First-principles data

r2SCAN+rVV10 run on bare TiN(100), MoCl5 adsorbed on a full inhibitor layer of pentanenitrile (bound by BuCN → C5H8N* + ½ H2; 2.8 per nm²), 1.78 nm² cell finished: nearest-neighbor distance from the molecule's Mo to inhibitor N = 2.22 Å, nearest-neighbour distance from the molecule's Cl to surface Ti = 2.45 Å, vertical distance of the precursor's Mo above the undisturbed layer's highest heavy atom = -1.3 Å, net charge of the adsorbed molecule by Bader charge analysis = -1.21 e